At the DFT (PBEsol) level, Hf2TiC3 (hafnium titanium carbide) in Immm shows a mean Hf–neighbor distance (6 nearest neighbors) of 2.270 Å.
At the DFT-LDA level, Zr2HfTiO8 in Immm shows a mean Hf–neighbor distance (6 nearest neighbors) of 2.062 Å.